Simulation summary

Within DSH+SOC, NaAgHgGeSSe3 (P1) (+2% (010) biaxial strain) is found to have a theoretical smallest direct gap of 1.575 eV. Within HSE06 hybrid DFT, Cd2SeTe (Pmn21) is found to have a theoretical smallest direct gap of 1.280 eV. Within DD-r2SCANH, sodium lanthanum telluride (NaLaTe2) (R-3m) is found to have a theoretical smallest direct gap of 3.188 eV. Within HSE06 hybrid DFT, Pb6Se5Te (C2/m) is found to have a theoretical smallest direct gap of 0.855 eV. barium oxide (BaO3) (Aea2) was studied in r2SCAN+D3(BJ), where its theoretical smallest direct gap equals 3.039 eV. Within HSE06 hybrid DFT, Mg3Cd4S5Se2 (R3m) is found to have a theoretical smallest direct gap of 2.572 eV. SnGeSeTe (P21/m) (uniaxially strained by +1% along [010]) was studied in AK13, where its theoretical smallest direct gap equals 0.910 eV. Within AM05, antifluorite dimagnesium silicide (remark: doubtful: the gap is so narrow that the bands may be crossed or inverted) is found to have a theoretical smallest direct gap of 1.886 eV. As measured, it has a smallest direct gap of 2.1 eV (fluorite, Γ15 to Γ1 transition, from optical spectra).